Computed values

* C4H2Ag2O4 in P21/c: r²SCAN+rVV10 calculated least direct gap 2.02 eV
* Ba2HI2F in P-4m2: r²SCAN + spin-orbit coupling valence spin splitting 50 meV, valence spin splitting coefficient α 0.31 eV Å, conduction spin splitting 0.00 meV, conduction spin splitting coefficient α 0.06 eV Å